Calculated properties

| Compound | Space group | Case | Theory | Remark | Result |
|---|---|---|---|---|---|
| Pt4Pd3Sb (100) surface | I4/mmm | 9.9 Å slab | HSE12s | doubtful: it includes the strain energy of another functional's geometry | surface energy 1.53 J/m2 |
| GaAlS2Se (010) surface | Cm | 5.6 Å slab | DFT-HSE06 | - | mean distance to the nearest neighbour 2.213 Å; distance between the film's outermost nuclei 6.046 Å; shortest distance between two atoms 2.166 Å |
| CuMnBiSe3 (010) surface | P21/m | 7.9 Å slab | DFT-HSE06 | not the ground state | largest spin moment on one atom 4.540 μB |
| 1T'-tantalum ditelluride | C2/m | P_Te center (site 2 of 3), 1 of 18 replaced | PET-OMat-S (machine-learned potential) | doubtful: it includes the strain energy of another functional's geometry | substitution energy 0.49 eV |